Computed values

1. CsKNa₂Te₂(10-10) slab [P-3m1, no. 164], 9.3 Å thick film: AM05 ionization energy 3.5 eV
2. TaMoWReSe8 [Pmm2]: r²SCAN+D3(BJ) (remark: doubtful: the cells may be in different spin or electronic states, so their differences needn't come from the stated change) density of states within about 0.4 eV of the Fermi level 0.393 states/eV per atom, shear modulus (Hill average) 35.60 GPa, Young's modulus (Hill average) 86.60 GPa
3. HfZrO₄ [I4₁md, no. 109], neutral zirconium vacancy defect (v_Zr), periodic cell with 48 atoms: DFT-HSE06 calculated widest gap near the Fermi level 2.864 eV, calculated gap between filled and empty levels 2.243 eV, net spin moment of the cell 4 μB, largest spin moment on one atom 0.832 μB
4. MgRuIn₂(010) slab [Cmcm, no. 63], 10.5 Å thick film: HSE12s calculated band gap 0.0 eV
5. Na₆Ca₃Ge₃Se₂Br₁₆ [P1, no. 1], distant dopant pair: DFT-r2SCAN interaction energy of the pair (negative for attraction) -0.114 eV
6. Sn2SiN4 [Imma]: GW (G₀W₀@r²SCAN) calculated band gap 2.1 eV
7. SiSn(100) slab [C2, no. 5], 13.2 Å slab, dangling bonds saturated with H: DFT-HSE06 calculated band gap 1.6 eV
8. Mg₂CdZnS₄ [I-42m, no. 121], antimony atom occupying a cadmium lattice site (Sb_Cd), site fraction 1/5: r²SCAN+D3(BJ)-ATM net spin moment of the cell 1 μB, largest spin moment on one atom 0.314 μB
9. RuCoNi₂(10-10) slab [R-3m, no. 166], 5.1 Å thick film: DFT-HSE06 density of states within about 0.2 eV of the Fermi level 0.320 states/eV per atom, spin polarisation near the Fermi level -10.97 %, largest spin moment on one atom 2.324 μB
10. Al₃PAsSb [C222, no. 21]: DFT (LDA) (remark: doubtful: it includes the strain energy of another functional's geometry) formation energy -0.4 eV per atom
11. SnGe2Si3N8 [Imm2], P substituting for N (next to 2 Ge and 2 Si), 1 in 16: DFT-HSE06 calculated widest gap near the Fermi level 1.709 eV, calculated gap between filled and empty levels 1.709 eV
12. Mg₅Bi(10-10) slab [R32, no. 155], 8.0 Å thick film: HSE03 density of states within about 0.2 eV of the Fermi level 0.377 states/eV per atom